Simulation summary

## CaPd2Ge2 [I4/mmm], at 8 GPa
LDA results
density of states N(E) averaged over approximately EF ± 0.2 eV: 0.531 states/eV per atom

## Cd3ZnS2Se2 [Pm], +1.5% uniaxial strain along [010], other dimensions held
PBE results
electron effective mass m*: 0.09 m_e

## Fe25ZrY2Sm2 [Cmmm]
PBE results
volume: 14 Å³ per atom

## MoW2GeSi5 [Fmm2]
PET-OMAD-S (machine-learned potential) results
volume: 14 Å³ per atom